## La3(CN2)4Br (P21/m, monoclinic)
r2SCAN+rVV10 results
bulk modulus K: 88 GPa

## LiBO2 (I-42d, tetragonal)
r2SCAN results
bulk modulus K: 172 GPa

## Zr2ZnGa2 intermetallic (Fdd2, orthorhombic)
r2SCAN results
bulk modulus K: 121 GPa

## WMoO6 (Pc)
r2SCAN+U results
bulk modulus K: 44 GPa

## Zr2MoRe3 intermetallic (P63/mmc, hexagonal)
PBE results
bulk modulus K: 235 GPa

## ZrCu intermetallic (Pm-3m, cubic)
r2SCAN results
bulk modulus K: 126 GPa
measured: ZrCu (amorphous): bulk modulus 101.2 GPa

## potassium palladium carbide K2PdC4 (P-3m1, trigonal)
r2SCAN results
bulk modulus K: 35 GPa

## rhenium cobalt boride ReCo3B2 (P6/mmm, hexagonal)
PBE results
bulk modulus K: 300 GPa

## MgBe4O5 (Cmc21)
r2SCAN results
bulk modulus K: 198 GPa

## alpha-Na3SbS4
r2SCAN+rVV10 results
bulk modulus K: 26 GPa

## TaWN2 (Pmmn)
r2SCAN results
bulk modulus K: 362 GPa

## NaBrF2 (C2/m, monoclinic)
r2SCAN results
bulk modulus K: 28 GPa

## thallium iron oxide TlFeO3 (Pnma, orthorhombic)
r2SCAN results
bulk modulus K: 181 GPa

## europium gallium silicide Eu3Ga4Si2 (P-62m, hexagonal)
r2SCAN results
bulk modulus K: 60 GPa

## Li2SiO3 (C2/c, monoclinic)
r2SCAN results
bulk modulus K: 164 GPa

## Mo3GaC (Pm-3m)
r2SCAN results
bulk modulus K: 246 GPa